Computed values

the reaction Hdmap* → dmap* + H* on Ni-terminated δ-Ni2Si(100) (axes b < a < c) (Hdmap: 1-dimethylamino-2-propanol, dmap: 1-dimethylamino-2-propoxide) was studied in harmonic transition-state theory on rev-vdW-DF2 (remark: this method missed its lab check on barriers), where its base-10 logarithm of the forward reaction rate constant in s⁻¹ at 200 °C equals 5.3, its base-10 logarithm of the forward reaction rate constant in s⁻¹ at 300 °C equals 6.6, its base-10 logarithm of the forward reaction rate constant in s⁻¹ at 400 °C equals 7.5, its log10 k<sub>b</sub> (s⁻¹ per site, unit coverages) at 300 °C equals 2.4 and its log10 of the reaction probability per gas-surface collision at 300 °C equals 0.0. the gas-phase reaction GaMe2Cl + HF → GaMeFCl + CH4 was studied in ωB97M-V//PBE0-D3(BJ), where its ΔrH(298 K) equals -94.0 kJ/mol, its ΔG<sub>r</sub> at 298 K and 1 bar equals -95 kJ/mol, its ΔG<sub>r</sub> at 500 K and 1 bar equals -95 kJ/mol and its ΔG<sub>r</sub> at 700 K and 1 bar equals -96 kJ/mol. Within ωB97X-D3(BJ), gaseous TiCp(NMe2)3 (name: (cyclopentadienyl)tris(dimethylamido)titanium) is found to have a center-to-ligand d<sub>min</sub>(Ti–C) of 2.385 angstrom, a max. central atom-ligand distance d(Ti-C) of 2.414 angstrom, a center-to-ligand d<sub>min</sub>(Ti–N) of 1.905 angstrom, a max. central atom-ligand distance d(Ti-N) of 1.914 angstrom, a minimum angle between the Ti–Cp and Ti–N axes of 114 ° and a largest cyclopentadienyl–Ti–N angle of 118 °. Within RPBE//r²SCAN+rVV10, the reaction O-H* + TaCl5 → O-TaCl4* + HCl (first ligand exchange) on hydroxylated monoclinic HfO2(001), with 7.6 bridging OH per nm² (1.06 nm² cell) (remark: not checked against measurements; other bonds change too) is found to have a reaction energy from separated reactants to separated products of 0.27 eV, a reaction energy from separated reactants to adsorbed products, before desorption of 0.39 eV and a product desorption energy of -0.11 eV. Within transition-state theory on optB88-vdW//r²SCAN+rVV10, (1-ethyl-1,4-cyclohexadiene)(ethylbenzene)ruthenium adsorbed on amorphous SiO<sub>2</sub> with 4.1 OH/nm² (supercell area of 1.45 nm²) (remark: not checked against measurements; one patch of a glass that a learned potential made; the reference surface relaxed to a lower form; the slab has a lower form) is found to have an Arrhenius E<sub>des</sub> for intact molecular desorption at 250 °C of 1.40 eV, a log10 of the molecular desorption rate constant in s⁻¹ at 150 °C of 2.0, a log10 of the molecular desorption rate constant in s⁻¹ at 250 °C of 5.2, a log10 of the molecular desorption rate constant in s⁻¹ at 350 °C of 7.4 and a log10 of the molecular desorption rate constant in s⁻¹ at 450 °C of 8.9. Within PBEsol ΔSCF on r²SCAN+rVV10 geometries, a surface Si atom (bonded to 3 N, and to S of the adsorbate; 1.4 Å below the adsorbate-free surface's top heavy atom) beside reacted atomic S (turned into H2NS (with NH2 from the slab, on Si)) on β-Si3N4(0001) with 6.0 NH2 and 6.0 NH per nm² (coverage 0.67 per nm²) (remark: its lab check passed, but had no case like this; other products may be lower) is found to have a Si 2p3/2 binding energy (referenced to the vacuum level of the adsorbate-free surface, calibrated to one measured line) of 104.71 eV and a Si 2p3/2 BE shift from the substrate signal of 0.15 eV. gaseous SiCl3(NHtBu) (name: (tert-butylamino)trichlorosilane) was studied in B2GP-PLYP-D3(BJ)//ωB97X-D3(BJ) (remark: not checked against measurements), where its IE_v equals 9.46 eV, its adiabatic ionization energy (AIE) equals 8.87 eV, its adiabatic EA equals 0.18 eV and its vertical photodetachment energy of the anion equals 2.37 eV. Within ωB97M-V//ωB97X-D3(BJ), gaseous SnMeI2 (name: diiodo(methyl)tin) is found to have a Sn(5p) character of the hole left by vertical ionisation of 35 %, an I(5p) character of the hole left by vertical ionisation of 32 %, a Sn(5s) character of the hole left by vertical ionisation of 18 %, a C(2p) character of the hole left by vertical ionisation of 9 % and a root-mean-square (RMS) radius of the orbital from which the electron is removed in vertical ionization of 2.3 angstrom. the aqueous conversion of [WF6(H2O)] (capped trigonal prismatic, singlet) to [WF6(H2O)2] (dodecahedral, singlet) (equation balanced using liquid H2O) was studied in ωB97M-V/SMD//B3LYP-D4 with no outer waters (remark: not checked against measurements), where its standard Gibbs energy change (ΔG°, 25 °C) equals 13.1 kJ/mol. Within HSE06 on r²SCAN+rVV10 geometries, a slab model of the orthorhombic Pca21 ZrO<sub>2</sub> (101) surface (free-standing, 8 cation layers) (ε<sub>biaxial</sub> = +1.5%, 1 OH⁻(ads) on P+ and 1 H⁺(ads) on P− per cell of area 38 Å², polar axis ∥ [001]) (remark: not checked against measurements) is found to have a surface energy (mean of both faces, relative to the equally strained crystal and free H2O at 0 K) of 1.12 J/m^2, an energy relative to the bulk monoclinic (P21/c) phase without strain and free H2O at 0 K of 415.6 meV per cation, an E<sub>bulk</sub>(parent crystal, same strain) − E<sub>bulk</sub>(monoclinic P21/c, unstrained) of 81.5 meV per cation and a reaction energy ΔE per +/− charge pair deposited on the surfaces of the adsorbate-free slab, with H<sub>2</sub>O as reactant (negative if downhill) of -2.793 eV. CH<sub>3</sub>C(C)C(CH<sub>2</sub>)CH<sub>3</sub> on Ru(0001) was studied in rev-vdW-DF2, where its smallest bond length between C of the adsorbate and Ru of the surface equals 2.00 angstrom, its smallest bond length between H of the adsorbate and Ru of the surface equals 1.99 angstrom, its longest C-C bond length in the adsorbate equals 1.52 angstrom and its C–H bond distance in the adsorbate equals 1.14 angstrom. the dissociation of gaseous SiF<sub>2</sub>(OSiH<sub>3</sub>) into SiF<sub>2</sub> and SiH<sub>3</sub>O was studied in PBE0-D3(BJ)//ωB97X-D3(BJ) (remark: not checked against measurements), where its ΔE<sub>diss</sub>(0 K) equals 3.64 eV. Nitrogen at the oxygen position complexed with fluorine at the oxygen position (N<sub>O</sub>–F<sub>O</sub>) in monoclinic ZnGaInO<sub>4</sub> (P2/m) (Ga and Zn ordered in rows, charge +1, spin 1/2, on the O site with 2 Ga and 2 Zn at a mean 2.03 Å and the O site with 3 In and 1 Zn at a mean 2.12 Å, about Cs symmetry, nucleus: F with 1 Zn at 2.20 Å and 3 In at 2.29 to 2.30 Å, part of the defect, 2.86 Å from the atom with the most spin) was studied in PBEsol on HSE06 geometries (remark: in a test radical the isotropic part was over 25% off the all-electron value), where its a<sub>iso</sub>(¹⁹F) equals 8.70 MHz and its anisotropic hf coupling A<sub>aniso</sub> of ¹⁹F (A∥ = A<sub>iso</sub> + 2A_aniso) equals 13.8 MHz. Within DFT-r2SCAN, an O atom (bonded to 2 In and 2 Zn; 2.93 Å from the defect) at an O vacancy holding one H (charge +1; as H on metal; the missing O was bonded to 3 In and 1 Zn; nearest metals In at 2.0 Å, In at 2.2 Å, Zn at 2.3 Å, In at 2.4 Å and Zn at 3.2 Å) in amorphous InGaZnO_x (In/Ga/Zn molar ratio 4/1/1) (remark: not checked against measurements; a learned potential made the glass; without the cell's charged background, about 0.2 eV higher per unit of positive charge; with the core hole its sign may differ) is found to have an initial-state contribution to the O 1s binding energy shift from the average over O atoms in the defect-free film of -0.23 eV and an O 1s BE shift (initial state only, same atom, defective minus pristine) of 0.22 eV. Within HSE06-D3(BJ)//r²SCAN+rVV10, the reaction Al (adatom) + Si (top layer) → Al (top layer) + Si (adatom) (an adatom's exchange into the top layer) on clean Si(001)-2×1 with +1.5% in-plane biaxial strain (surface supercell of 2.44 nm²) (remark: not checked against measurements; a bare dimer is flat rather than buckled in some state; a higher saddle may lie on the way; its electronic state is in doubt; on this stretched face a flat dimer may be lower) is found to have a reaction barrier of 1.04 eV and a reverse activation barrier E<sub>a</sub>(rev) of 0.77 eV. interstitial O in amorphous In-Ga oxide (In:Ga = 1:1) (mean over 5 sites with 2 In + 2 Ga around the defect's anion, Fermi level at the conduction band minimum, against ½O2) was studied in DFT-HSE06 (remark: a learned potential made the glass; not checked against measurements, and a related check on crystals missed), where its defect formation energy, q = -2 equals -0.79 eV. Within r²SCAN on r²SCAN+rVV10 geometries, a surface Pt atom (bonded to 9 Pt, and to Si of the adsorbate; 0.2 Å above the adsorbate-free surface's top heavy atom) beside the adsorbed product of the step SiMe3(NMe2) → SiMe3* + NMe2* on Pt(111) (clean surface) (adsorbate coverage of 0.94 per nm²) (remark: the program warned about the relaxation's electronic state; the product may have lower forms) is found to have a Q<sub>Bader</sub> of Pt (ground state) of -0.53 e and a net Bader charge of the core-ionized platinum atom, core-hole charge included of -0.41 e. the gas-phase dissociative ionization e⁻ + GeMe(NMe2) → Ge(NMe2) + CH3⁺ + 2 e⁻ was studied in r²SCAN-D4//ωB97X-D3(BJ) (remark: not checked against measurements), where its thermodynamic threshold energy at 0 K equals 12.65 eV. A silicon interstitial (Si<sub>i</sub>) in cubic Mo<sub>3</sub>Si (Pm-3n) was studied in DFT-r2SCAN (remark: not checked against measurements; its lowest form is Si on Mo's site plus Mo interstitial; a lower path may exist; the path's top is no true saddle, so the barrier is a little low), where its migration activation volume equals -0.7 Å3. wurtzite AlN with 8.33% La on the cation sublattice, the La atoms occupying only every other basal plane (Al<sub>44</sub>La<sub>4</sub>N<sub>48</sub> cell at its equilibrium lattice parameters) was studied in r²SCAN+rVV10, where its effective coordination of Al atoms equals 4.0, its average bond length of Al equals 1.904 angstrom, its effective coordination of La atoms equals 4.2, its average bond length of La equals 2.321 angstrom, its effective coordination of N atoms equals 3.7 and its average bond length of N equals 1.908 angstrom. an Mg_Al–O_N complex at the 180° domain wall lying in the (11-20) plane of wurtzite AlN (migration of an armchair inversion boundary held planar, one defect pair per 107 Å² of wall, overall charge 0, nonpolar parent-cell positions (0.333, 0.667, 0) and (-0.333, 0.333, 0)) was studied in r²SCAN+rVV10 (remark: not checked against measurements), where its E<sub>a</sub> for domain-wall motion past the defect (overall, easy direction) equals 2.149 eV, its largest overall uphill energy for the domain wall to get past the defect, harder of the two directions equals 2.157 eV and its barrier to domain-wall motion in the defect-free reference, same wall area equals 2.042 eV. Chlorine at the oxygen position (Cl<sub>O</sub>) in sinoite (Si<sub>2</sub>ON<sub>2</sub>) was studied in DFT-HSE06 (remark: this charge state isn't settled), where its shortest Cl–Si separation, defect charge -2 equals 2.41 angstrom and its off-center distance of the Cl dopant, charge state -2 equals 1.87 angstrom. Within LC-ωPBE-D3(BJ)/SMD//B3LYP-D4 with no outer waters, the reaction [Sb(HO<sub>2</sub>)<sub>2</sub>(OH)<sub>4</sub>]⁻ + H<sub>2</sub>O<sub>2</sub> ⇌ [Sb(HO<sub>2</sub>)<sub>3</sub>(OH)<sub>3</sub>]⁻ + H<sub>2</sub>O in aqueous solution (ligand, in any protonation state: peroxide) (remark: not checked against measurements, and ωB97M-V/SMD's mean absolute error on binding constants is 8.1 log units) is found to have a common logarithm of the reaction equilibrium constant at 25 °C of -2.4. Within DFT-r2SCAN, Sb on Nb's site in B-Nb2O5 (C2/c) (remark: this charge state isn't settled) is found to have an antimony Bader net charge at a total defect charge of +2 of 3.12 e, an antimony Bader net charge at a total defect charge of +1 of 3.16 e and an antimony Bader net charge at a total defect charge of -2 of 2.26 e.